DD-PBE0 + transition-state theory with r²SCAN prefactors run on interstitial H in amorphous InGaZnO4 (cooled at 270 K/ps), mean over sites (remark: a learned potential made the glass; not checked against measurements) finished: log₁₀ Γ (Γ in s⁻¹), minimum-barrier O-to-O proton hop, charge +1, T = 100 °C = 4.8, log₁₀ Γ (Γ in s⁻¹), minimum-barrier O-to-O proton hop, charge +1, T = 250 °C = 7.2, log₁₀ Γ (Γ in s⁻¹), minimum-barrier O-to-O proton hop, charge +1, T = 400 °C = 8.5